Simulation summary

Nb2W2STe7 (space group P3m1), neutral interstitial lithium atom (Li_{i}), 36-atom cell | DFT (LDA) | electronic density of states near the Fermi level (within about 0.4 eV): 0.460 states/eV per atom
Ca2ZrSnP2N2 (space group P2/m) | DFT-PBEsol | electronic density of states near the Fermi level (within about 0.4 eV): 0.222 states/eV per atom